First-principles data

Within HSE06, KNaMnCl4 in P2_1/m, No. 11 is found to have a maximum absolute site-projected moment within Mn spheres of 4.30 μB.
Within r²SCAN, Pd2CuZn3Al3 in P-62m, No. 189 is found to have a zz component of the Pd electric-field-gradient tensor in its principal axis system of -1.70 ×10²¹ V/m², an EFG asymmetry (Pd) of 0.00, an unsigned quadrupole coupling constant (QCC) of Pd of 27.1 MHz, a highest nuclear quadrupole resonance frequency of palladium of 8.14 MHz, a zz component of the Cu electric-field-gradient tensor in its principal axis system of 2.30 ×10²¹ V/m² and an EFG asymmetry (Cu) of 0.00.
Within r2SCAN+rVV10, CuAsO4 in C2/m, No. 12 is found to have a C46 of -78.9 GPa.
Within r2SCAN+U, Ni2ScAsO6 in R3 is found to have a zz component of the Sc electric-field-gradient tensor in its principal axis system of 0.70 ×10²¹ V/m², an EFG asymmetry (Sc) of 0.00, an unsigned quadrupole coupling constant (QCC) of Sc of 3.73 MHz, a highest nuclear quadrupole resonance frequency of scandium of 0.799 MHz, a zz component of the As electric-field-gradient tensor in its principal axis system of 0.90 ×10²¹ V/m² and an EFG asymmetry (As) of 0.00.
K3InSi2O7 in P63/mmc was studied in r²SCAN, where its E_f equals -2.5 eV per atom.
When Mo8O23 (P2/c) is measured, the formation enthalpy is -5823.8 kJ/mol, or -1.9471 eV/atom (298 K). monoclinic Mo8O23 in P2/c, No. 13 was studied in r2SCAN+U, where its E_f equals -1.9 eV per atom.
Within r²SCAN, CaCoZn in Cm, No. 8 is found to have a DOS(EF) of 0.29 per eV per atom.
Within r²SCAN, BaPr2In2O7 in P42/mnm is found to have an electron effective mass for density of states calculations of 0.38 mₑ, a Nc at 300 K of 5.9e+18 per cm³, an energy difference between the first and second conduction bands of 0.18 eV, a hole effective mass of 0.99 mₑ, a density-of-states mass md* for holes of 2.6 mₑ and an effective valence band density of states (300 K) of 1e+20 per cm³.
Within r²SCAN, YCuSn in Pnma is found to have a L* of 74, an a* (CIELAB colour) of 2, a colour coordinate b* of 5 and a metric chroma C*ab of 6.
Within r²SCAN, Mo2CoIr5 in Amm2, No. 38 is found to have a C44 of 174 GPa, a C55 of 150 GPa and a C66 of 162 GPa.
Within r²SCAN, Ca8Pd2Ag in Cm, No. 8 is found to have a maximum ρλ over the transport axes of 28.8 ×10⁻¹⁶ Ω m².
Within r2SCAN with spin–orbit coupling, NiGeS in Pca2_1, No. 29 is found to have a SOC-induced valence-band spin splitting of 10 meV and a spin-orbit-induced spin splitting in the conduction band of 14 meV.
KInZrBr6 in P-31c, No. 163 was studied in r2SCAN+rVV10, where its calculated band gap equals 2.3 eV.
GeTaTe6 in C2/m, No. 12 was studied in r2SCAN+rVV10, where its Ge 4s partial density of states at the Fermi level per eV per Ge atom equals 0.093, its Ge 4p partial density of states at the Fermi level per eV per Ge atom equals 0.12, its Ta 5d partial density of states at the Fermi level per eV per Ta atom equals 0.57, its Te 5s partial density of states at the Fermi level per eV per Te atom equals 0.014 and its Te 5p partial density of states at the Fermi level per eV per Te atom equals 0.39.
Within r²SCAN, Sr3LaZnRuO8 in Amm2, No. 38 is found to have a net magnetic moment μ of 0.0 μB per atom.
Within r2SCAN+rVV10, C12H11N3O5 in P2_1, No. 4 is found to have a C11 of 28.0 GPa, a C12 of 14.8 GPa, a C13 of 15.4 GPa, a C22 of 15.4 GPa, a C23 of 11.7 GPa and a C33 of 23.7 GPa.